hybrid DFT (HSE06) run on Y2RuO6 (P21/c) finished: calculated bandgap = 1.22 eV
DFT (r2SCAN) run on Ir17MoMg36 (P4/mmm, no. 123) finished: net spin moment = 0.00 μB per atom
DFT (r2SCAN) run on Zn3SeS2 (Cc) finished: crystal density = 4.56 g cm⁻³, signed distance to the hull of all other phases (positive above) = 6 meV per atom, cohesive energy (E_coh) = 3.06 eV/atom
DFT (r2SCAN) run on Cu3PtLa4 (Pmm2, no. 25) finished: heat of formation = -0.43 eV/atom